First-principles data

- InP(001)-(2×2), H-covered, neutral S atom on P's site, one H on each dimer, 1.39 nm² cell: HSE06-D3(BJ)//r²SCAN+rVV10 (remark: r2SCAN+rVV10 missed its lab check) segregation energy from the ninth atomic layer to the third atomic layer (negative if favourable) -0.39 eV, segregation energy from the ninth atomic layer to the fifth atomic layer (negative if favourable) -0.15 eV, segregation energy from the ninth atomic layer to the seventh atomic layer (negative if favourable) -0.08 eV